First-principles data

optB88-vdW//rev-vdW-DF2 gives the elementary step HF_ad → F_ad + H_ad on the Ru(0001) surface in the presence of 3.9 coadsorbed CO per nm² (lateral cell area: 1.02 nm²) (remark: the same calculation in rev-vdW-DF2 missed its lab check on clean surfaces' barriers; it binds differently on the clean surface) a ΔEa,app (covered − clean), with gas-phase reference states of -0.02 eV.
RPBE//rev-vdW-DF2 gives the reaction RhCp(CO)2* + O* → Rh(cyclo[CCHCHCHCH])(CO)2* + OH* on Rh(111) precovered with 10.2 O per nm² (1.57 nm² cell) (remark: the clean surface's cell may differ in width; it binds differently on the clean surface) a ΔEa,app (covered − clean), with gas-phase reference states of 3.35 eV.
rev-vdW-DF2 predicts that the elementary step MoCl5* → MoCl4* + Cl* on Cl-covered Mo(110) with 8.0 preadsorbed Cl atoms per nm² (lateral cell area: 1.12 nm²) (remark: this method missed its lab check on clean surfaces' barriers; the barrier may be too high, as the path starts above the reactants' lowest state; the layer rearranges into a higher form than its reference, and a lower one may exist; the barrier may be too low, as DFT didn't follow the whole path; the clean surface's value is doubtful; it binds differently on the clean surface) has a ΔEa,app (covered − clean), with gas-phase reference states of 5.78 eV.